Simulation summary

Crystal  Space group  Method  Volume per atom [Å^3/atom]
Sr3IrO6  C2/m, No. 12  r2SCAN  14.9